First-principles data

crystal; case; functional; remark; core-level C 1s binding-energy shift (relative to C bonded to 2 C and 2 Co in gaseous CCTBA) [eV]
clean (-111)-oriented monoclinic HfO2 surface; C atom (bonded to 2 C and 2 Co) of intact adsorbed dicobalt hexacarbonyl tert-butylacetylene, at a coverage of 0.76/nm²; HSE06 ΔSCF on r²SCAN+rVV10 geometries; "not checked against measurements; at best metastable, as a reacted form is lower; less sure, as electrons probably drifted into a level that the hole pulls down"; -1.12